We ran r2SCAN+rVV10 on trisilylamine adsorbed on bare Cu(111) (coverage 1.14 × 10¹⁴ cm⁻², molecular state) and found that its deformation energy of the surface is 0.12 eV, its deformation energy of the adsorbate is 2.06 eV, its interaction energy of the deformed adsorbate and surface is -3.49 eV and its nonlocal dispersion term of the adsorption energy is -0.69 eV. We ran r2SCAN+rVV10 on CF3 adsorbed on Ru(0001), with a quarter layer of O in hcp hollows (2×2) (coverage 0.99 per nm², intact) and found that its deformation energy of the surface is 0.04 eV, its deformation energy of the adsorbate is 0.37 eV, its interaction energy of the deformed adsorbate and surface is -2.69 eV, its nonlocal dispersion term of the adsorption energy is -0.31 eV, its zero-point energy change on adsorption is 0.02 eV and its highest harmonic wavenumber of the adsorbate is 1026 cm-1. We ran r2SCAN+rVV10 on BiMe3 adsorbed on α-cristobalite SiO2(101) with 4.9 single silanols per nm² (coverage 0.61 × 10¹⁴ cm⁻², molecular state) and found that its deformation energy of the surface is 0.05 eV, its deformation energy of the adsorbate is 0.01 eV, its interaction energy of the deformed adsorbate and surface is -0.54 eV and its nonlocal dispersion term of the adsorption energy is -0.26 eV. When H2 adsorbed on hydroxylated rutile SnO2(110), with 4.7 terminal OH and 4.7 bridging OH per nm² (coverage 0.78 per nm², intact) is calculated with r2SCAN+rVV10, the deformation energy of the surface is 0.00 eV, the deformation energy of the adsorbate is 0.00 eV, the interaction energy of the deformed adsorbate and surface is -0.07 eV, the nonlocal dispersion term of the adsorption energy is -0.05 eV, the zero-point energy change on adsorption is 0.05 eV and the highest harmonic wavenumber of the adsorbate is 4382 cm-1. We ran r2SCAN+rVV10 on adsorption structure of MoOCl₄ on bare, non-hydroxylated α-Al₂O₃(0001) (coverage 0.73 × 10¹⁴ cm⁻², molecular state) (remark: partly dissociated, with a bond stretched by over 18%; a bond of the surface opens) and found that its deformation energy of the surface is 4.97 eV, its deformation energy of the adsorbate is 3.29 eV, its interaction energy of the deformed adsorbate and surface is -11.08 eV, its nonlocal dispersion term of the adsorption energy is -0.47 eV, its zero-point energy change on adsorption is 0.04 eV and its highest harmonic wavenumber of the adsorbate is 903 cm-1. When CH4 adsorbed on bare wurtzite ZnO(10-10) (coverage 0.75 per nm², intact) is calculated with r2SCAN+rVV10, the deformation energy of the surface is 0.02 eV, the deformation energy of the adsorbate is 0.02 eV, the interaction energy of the deformed adsorbate and surface is -0.36 eV, the nonlocal dispersion term of the adsorption energy is -0.13 eV, the zero-point energy change on adsorption is 0.03 eV and the highest harmonic wavenumber of the adsorbate is 3143 cm-1. When CO₂ on the 2×1 Si(100) surface, each dimer half OH- and half H-terminated, with the OH ends all on one side of the row (coverage 0.85 × 10¹⁴ cm⁻², molecular state) is calculated with r2SCAN+rVV10 (remark: at best metastable, as a reacted form is lower in r2SCAN+rVV10), the deformation energy of the surface is 0.06 eV, the deformation energy of the adsorbate is 0.01 eV, the interaction energy of the deformed adsorbate and surface is -0.38 eV, the nonlocal dispersion term of the adsorption energy is -0.13 eV, the zero-point energy change on adsorption is 0.02 eV and the highest harmonic wavenumber of the adsorbate is 2408 cm-1. When pyridine adsorbed on Ge(100)-(2×1), with one H on each dimer atom (coverage 0.78 per nm², intact) is calculated with r2SCAN+rVV10, the deformation energy of the surface is 0.01 eV, the deformation energy of the adsorbate is 0.01 eV, the interaction energy of the deformed adsorbate and surface is -0.32 eV and the nonlocal dispersion term of the adsorption energy is -0.19 eV.